Simulation summary

* initially bare Si(111)-(2×2) adatom–rest-atom surface after adsorption of 2.0 HCl per nm², 1.53 nm² cell: r2SCAN+rVV10 (remark: a rebuilt layer, which a real surface needn't reach; from a provisional projection) mean Cl-Si ICOHP for added Cl bonded to 1 Si -7.04 eV, mean Cl-Si bond order (ICOBI) for added Cl bonded to 1 Si 0.86